We ran DFT (LDA) on CS14 in R-3m (-1.5% isotropic strain within the (0001) plane) and found that its directionally averaged hole effective mass (harmonic mean) is 3.281 m_0.
We ran SCAN on TiZr2SrBa2O9 in P-3m1 (same cell size and shape as Ba2SrZr2PbO9) and found that its directionally averaged hole effective mass (harmonic mean) is 1.317 m_0.
When AgTeO3 in P21/m is calculated with DFT-PBEsol (remark: doubtful), the directionally averaged hole effective mass (harmonic mean) is 2.221 m_0.
We ran r²SCAN+D4 on C6H6B2F2O4 in P-1 (remark: doubtful) and found that its directionally averaged hole effective mass (harmonic mean) is 3.541 m_0.
We ran TASK on Sb2TeO6 in Aea2 (remark: doubtful) and found that its directionally averaged hole effective mass (harmonic mean) is 1.281 m_0.
When cubic perovskite strontium metasilicate is calculated with rSCAN (remark: doubtful), the directionally averaged hole effective mass (harmonic mean) is 0.917 m_0.
We ran DFT-HSE06 on MnSrTeO6 in P312 and found that its directionally averaged hole effective mass (harmonic mean) is 2.882 m_0, its Voigt–Reuss–Hill shear modulus is 55.03 GPa, its E_Hill is 141.5 GPa, its elastic modulus C11 is 250.4 GPa, its elastic modulus C12 is 104.6 GPa and its elastic modulus C13 is 56.19 GPa.
When BeCd3Te4 in R3m is calculated with mBJ, the directionally averaged hole effective mass (harmonic mean) is 0.337 m_0.
When GeClBr in C2/m (under 2 GPa) is calculated with rev-vdW-DF2, the directionally averaged hole effective mass (harmonic mean) is 1.023 m_0.
We ran MS1 on dizinc pyrophosphate in P21/c and found that its directionally averaged hole effective mass (harmonic mean) is 1.406 m_0.
When HgCu2GeS3Se in Cm is calculated with DFT-r2SCAN (remark: doubtful: the gap is so narrow that the bands may be inverted), the directionally averaged hole effective mass (harmonic mean) is 0.371 m_0.
When rock-salt rubidium fluoride in Fm-3m is calculated with vdW-DF-C09 (remark: doubtful), the directionally averaged hole effective mass (harmonic mean) is 2.671 m_0.
When CuLi4Br5 in R3m is calculated with SCAN, the directionally averaged hole effective mass (harmonic mean) is 1.306 m_0.
We ran DFT-r2SCAN on In2Ba3O5Se in P4/mmm and found that its directionally averaged hole effective mass (harmonic mean) is 0.910 m_0, its Voigt–Reuss–Hill shear modulus is 38.00 GPa, its E_Hill is 98.60 GPa, its elastic modulus C11 is 156.0 GPa and its elastic modulus C12 is 91.69 GPa.
When AlInPSb in P-4m2 is calculated with TASK, the directionally averaged hole effective mass (harmonic mean) is 0.220 m_0.
When digallium trisulfide in Cm is calculated with GLLB-SC (remark: doubtful), the directionally averaged hole effective mass (harmonic mean) is 1.200 m_0.